Ru substituting for one Si atom at a depth of 2.8 Å in Si/Ti-terminated C54-TiSi2(131), shortest axis a, longest axis c, ruthenium relaxes out of the lattice site; BEEF-vdW on rescaled rev-vdW-DF2 geometries (remark: the same calculation in rev-vdW-DF2 missed its lab check on pure metals); substitution energy of Ru for Si relative to bulk Ru and bulk Si 0.82 eV; ΔE_seg (this site minus the equivalent site at 4.6 Å depth) -0.56 eV